First-principles data

[r2SCAN+D3(BJ)] BiFO (P3m1): effective mass of electrons = 1.50 m_e
[rSCAN] TiSi2O6 (C2), +3.6% uniaxial strain along [010] (remark: doubtful): effective mass of electrons = 5.12 m_e
[GLLB-SC] Li2ZnBr2I2 (P1), +2% uniaxial strain along [010], other dimensions held: effective mass of electrons = 0.51 m_e
[optB88-vdW] γ-GaSe (R3m), +0.5% uniaxial strain along [11-20]: effective mass of electrons = 0.12 m_e [measured: unstrained GaSe (phase not stated): electron mass = 1.6 m_e (along c)]